Calculations on Ti substituting for Zr (13-fold site) in Zr6Sn2O (P4/mnc) (1 in 24) with PBEsol yield a substitution energy of 0.37 eV.

With PBEsol, we obtain for Ti4NbGa3 (I4/mmm) a lowest optical phonon at the zone centre (negative if imaginary) of 124.2 cm⁻¹.